Relaxed structures from a DFT study of the aqueous cleavage of the Si-Si bond of SiH2(OH)-SiH3 (a cluster model of silicon) by HF2⁻ with NH4⁺; 3 further explicit waters, its parts already together

They can include metastable forms and fragments. Learned potentials proposed many of the starting structures.

The reactants' complex (2 F, 17 H, 1 N, 4 O and 2 Si atoms, singlet), relaxed in B3LYP-D4 in a continuum of water:
26
pbc="F F F"
O -0.15 -1.51 -1.168
Si 0.334 -1.17 -2.718
Si 1.492 0.876 -2.847
F -0.275 0.833 3.687
F -2.032 -0.204 -0.145
N -1.824 -1.071 2.336
O 0.963 1.343 1.74
O -0.973 2.148 0.097
O 1.657 -1.089 0.858
H -0.927 -0.981 -0.779
H 1.237 -2.276 -3.13
H -0.836 -1.148 -3.639
H 2.613 0.905 -1.87
H 0.593 2.026 -2.555
H 2.054 1.066 -4.213
H 0.292 1.688 1.08
H -1.301 -0.373 2.905
H -1.305 -1.955 2.334
H -2.746 -1.232 2.755
H -1.934 -0.719 1.338
H 0.311 1.087 2.806
H 1.267 0.462 1.38
H -1.418 1.267 -0.058
H -0.677 2.447 -0.776
H 2.543 -1.125 0.468
H 1.04 -1.295 0.114

The products' complex (2 F, 17 H, 1 N, 4 O and 2 Si atoms, singlet), relaxed in B3LYP-D4 in a continuum of water:
26
pbc="F F F"
O 1.574 -0.59 -0.829
Si 0.695 -1.892 -1.459
Si 1.18 1.103 2.995
F 0.679 -1.093 -3.023
F 0.697 -2.698 0.127
N -0.178 1.668 -0.816
O -2.069 0.666 1.016
O -0.956 1.025 -3.499
O -1.189 -1.796 1.849
H -0.542 1.642 -1.791
H 1.429 -3.042 -2.037
H -0.785 -1.822 -1.407
H 0.736 2.167 2.063
H 0.04 0.664 3.835
H 2.262 1.63 3.865
H 1.696 -0.05 2.218
H -0.922 1.359 -0.147
H 0.143 2.611 -0.579
H 0.609 0.991 -0.761
H 1.836 -0.717 0.096
H -0.472 -2.146 1.275
H -2.938 0.508 0.617
H -0.595 1.561 -4.222
H -0.362 0.244 -3.44
H -1.757 -0.225 1.312
H -0.81 -1.768 2.74

An intermediate (2 F, 17 H, 1 N, 4 O and 2 Si atoms, singlet), relaxed in B3LYP-D4 in a continuum of water:
26
pbc="F F F"
O -0.347 2.521 0.92
Si -0.492 1.859 -0.835
Si 1.68 0.944 -0.838
F -0.73 1.111 -2.476
F -2.313 3.49 1.917
N -0.604 -2.063 0.583
O 1.996 -3.255 0.349
O -0.167 0.159 2.321
O -1.343 -1.495 -2.121
H 0.401 3.117 1.078
H -0.694 3.215 -1.406
H -1.674 1.103 -0.352
H 2.515 1.35 0.328
H 1.631 -0.546 -0.839
H 2.421 1.341 -2.07
H -1.471 3.086 1.489
H -0.482 -1.217 1.183
H -0.924 -1.799 -0.376
H 0.309 -2.559 0.508
H -1.296 -2.686 1.012
H 2.477 -2.594 -0.175
H 2.031 -4.063 -0.189
H -0.192 1.051 1.896
H 0.718 0.092 2.711
H -2.289 -1.613 -2.292
H -1.163 -0.549 -2.326

An intermediate (2 F, 17 H, 1 N, 4 O and 2 Si atoms, singlet), relaxed in B3LYP-D4 in a continuum of water:
26
pbc="F F F"
O 0.341 -0.829 -1.521
Si 1.692 0.76 -1.802
Si 0.402 1.999 -0.274
F 2.867 1.968 -2.129
F 0.406 -1.941 0.775
N 2.313 -0.772 2.063
O -1.764 -1.195 1.994
O -3.264 0.285 0.276
O -2.232 -0.341 -2.165
H 0.342 -1.272 -0.617
H 2.656 -0.237 -1.281
H 1.223 0.644 -3.201
H 1.049 3.288 0.099
H 0.164 1.236 0.981
H -0.932 2.321 -0.853
H -0.94 -1.518 1.532
H 1.952 0.089 2.488
H 1.523 -1.275 1.532
H 2.691 -1.375 2.802
H 3.07 -0.527 1.415
H -2.232 -1.996 2.272
H -2.719 -0.242 0.917
H -2.638 -0.07 -1.301
H -3.078 1.211 0.491
H -0.609 -0.657 -1.768
H -2.283 0.448 -2.726

An intermediate (2 F, 17 H, 1 N, 4 O and 2 Si atoms, singlet), relaxed in B3LYP-D4 in a continuum of water:
26
pbc="F F F"
O 2.016 -0.942 -0.078
Si 2.592 -1.286 1.402
Si -0.234 -2.86 -1.19
F -0.136 1.892 -2.437
F 1.731 -0.456 2.526
N -2.261 0.423 -1.355
O 0.35 1.961 1.79
O -2.272 1.178 1.34
O 1.464 1.653 -0.691
H 1.236 -1.569 -0.469
H 2.422 -2.707 1.758
H 3.973 -0.792 1.54
H 0.031 -3.656 -2.458
H -0.696 -4.003 -0.301
H -1.618 -2.338 -1.571
H 0.576 1.785 -1.667
H -2.029 -0.581 -1.419
H -3.167 0.588 -1.804
H -2.304 0.711 -0.345
H -1.523 0.974 -1.837
H 0.812 1.239 2.254
H -1.367 1.508 1.548
H 1.053 1.901 0.175
H -2.864 1.921 1.537
H 0.512 2.757 2.321
H 1.702 0.697 -0.57

An intermediate (2 F, 17 H, 1 N, 4 O and 2 Si atoms, singlet), relaxed in B3LYP-D4 in a continuum of water:
26
pbc="F F F"
O 1.019 0.273 0.472
Si 0.703 -0.658 -1.371
Si 2.898 0.009 -2.085
F 0 0.872 -1.757
F -0.947 -1.06 -0.678
N -2.491 1.141 -0.239
O 0.629 -1.363 2.593
O -0.379 2.634 0.957
O -1.253 -2.856 1.282
H 0.525 1.111 0.63
H 1.236 -1.88 -0.646
H 0.331 -1.321 -2.687
H 3.594 -1.141 -2.762
H 2.99 1.12 -3.096
H 3.871 0.429 -1.019
H 0.25 -0.908 3.36
H -2.828 1.554 -1.115
H -3.29 0.957 0.377
H -1.975 0.257 -0.445
H -1.827 1.797 0.222
H -0.095 -1.943 2.25
H -0.42 2.904 1.889
H -1.206 -2.241 0.513
H -0.037 3.409 0.483
H 0.866 -0.306 1.266
H -2.164 -2.79 1.605

An intermediate (2 F, 17 H, 1 N, 4 O and 2 Si atoms, singlet), relaxed in B3LYP-D4 in a continuum of water:
26
pbc="F F F"
O -0.517 -0.351 -1.729
Si 1.166 0.018 -2.533
Si -0.982 -3.134 -0.156
F 2.657 0.374 -3.273
F 1.906 -0.29 -1.082
N 1.208 0.509 1.585
O -1.469 -0.337 2.073
O -1.615 1.421 -0.108
O 0.598 3.061 0.432
H -0.923 0.346 -1.121
H 0.654 1.387 -2.733
H 0.933 -1.17 -3.372
H -1.593 -2.932 1.238
H -1.895 -4.278 -0.576
H 0.203 -3.976 0.302
H -1.919 -0.292 2.931
H 0.28 0.146 1.889
H 1.105 1.507 1.314
H 1.895 0.41 2.339
H 1.521 -0.01 0.752
H -1.572 -1.263 1.769
H -1.687 0.88 0.709
H 1.109 3.265 -0.369
H -0.911 2.079 0.087
H -0.662 -1.275 -1.269
H 0.512 3.906 0.901
